rev-vdW-DF2 with spin-orbit coupling predicts that 4-layer MoS₂ with AbA BcB CbC BaB stacking (site letters run upward through the stack, cations lowercase and anions uppercase) (remark: not checked against measurements) has a share of the conduction band minimum on layer 1 from the bottom of 28 %, a share of the conduction band minimum on layer 2 from the bottom of 41 %, a share of the conduction band minimum on layer 3 from the bottom of 26 % and a share of the conduction band minimum on layer 4 from the bottom of 6 %.